[r²SCAN+rVV10] YScBr3 [C2/m]: formation energy from the elements = -1.69 eV/atom
[r²SCAN+rVV10] Ag3Br4 [I4_1/amd]: formation energy from the elements = -0.36 eV/atom
[DFT-r2SCAN] LiLaNiP2 [P4/nmm]: formation energy from the elements = -1.14 eV/atom
[DFT-r2SCAN] Pb6In10S21 [C2/m]: formation energy from the elements = -0.74 eV/atom
[DFT-r2SCAN] Y2Ni15Ga2 [R-3m]: formation energy from the elements = -0.24 eV/atom
[DFT-r2SCAN] VBO4 [P-1]: formation energy from the elements = -2.46 eV/atom
[r²SCAN+rVV10] NpSb (neptunium antimonide) [P4/mmm]: formation energy from the elements = -0.72 eV/atom
[DFT-r2SCAN] Ba3MgRh2O9 [P6_3/mmc]: formation energy from the elements = -2.11 eV/atom
[DFT-r2SCAN] ThFe5 [P6/mmm]: formation energy from the elements = 0.02 eV/atom
[r²SCAN+rVV10] Cs4PoO4 [P-1]: formation energy from the elements = -1.44 eV/atom
[DFT-r2SCAN] Nb6AlSn [Amm2]: formation energy from the elements = -0.20 eV/atom
[r²SCAN+rVV10] SrNi4Bi12 [Im-3]: formation energy from the elements = -0.12 eV/atom
[DFT-r2SCAN] CuNiPtS4 [Imma]: formation energy from the elements = -0.46 eV/atom
[r²SCAN+U] Ca2NbVO6 [P-1]: formation energy from the elements = -3.15 eV/atom
[r²SCAN+rVV10] K8BeZr6Cl20 [Fm-3m]: formation energy from the elements = -2.15 eV/atom
[r²SCAN+rVV10] C18H16N2O2S2 [P-1]: formation energy from the elements = -0.07 eV/atom
[r²SCAN+rVV10] NdBr2Cl [Cmcm]: formation energy from the elements = -2.36 eV/atom
[r²SCAN+rVV10] La3MgBi5 [P6_3/mcm]: formation energy from the elements = -0.90 eV/atom
[DFT-r2SCAN] BaNiAgP [P4/nmm]: formation energy from the elements = -0.64 eV/atom
[r²SCAN+rVV10] PdTcI6 [C2/m]: formation energy from the elements = -0.20 eV/atom
[r²SCAN+rVV10] CsK3Na2Sb2 [P3m1]: formation energy from the elements = -0.57 eV/atom
[DFT-r2SCAN] K2PuHfS4 [P2/m]: formation energy from the elements = -1.82 eV/atom
[r²SCAN+rVV10] KBeGaCl4 [P2_1/m]: formation energy from the elements = -1.64 eV/atom
[r²SCAN+rVV10] FrBS2 [R-3c]: formation energy from the elements = -1.00 eV/atom